- BaAgGaGe2 (I-4m2), (100) surface, 6.9 Å film: TM calculated bandgap energy 0.00 eV